{"formula": "Ti11O18", "sg": "P1", "xc": "r2SCAN+rVV10", "remark": "the magnetic order is undecided", "maximum local magnetic moment [μB]": 0.09, "μ_0M [T]": 0.01, "spin polarization ratio at the Fermi energy (absolute value) [%]": 8, "min(E_non-FM) − E_FM [meV per magnetic atom]": 1}
{"formula": "(0001)-oriented hexagonal Ta2Cr3Si surface", "sg": "P6_3/mmc, #194", "case": "NSP calculation", "xc": "r2SCAN+rVV10", "surface energy per unit area [J/m^2]": 3.9}
{"formula": "ZrO2", "sg": "Pca21", "xc": "r2SCAN", "heat of formation [eV/atom]": -3.7, "experiment": "ZrO2 (monoclinic, P21/c): formation enthalpy -261.5 kcal/mol (298 K)"}
{"formula": "monoclinic Mg2Ge3O8", "sg": "C2/m, #12", "xc": "HSE06", "theoretical E_gap [eV]": 5.3}